GAM predicts that Al₂MgO₄ (Imma) has a relative energy vs. the Fd-3m polymorph of 36.29 meV atom⁻¹.
HSEsol gives Ti₂C (R-3m) (remark: doubtful: it includes the strain energy of another functional's geometry) a relative energy vs. the Fd-3m polymorph of 21.02 meV atom⁻¹.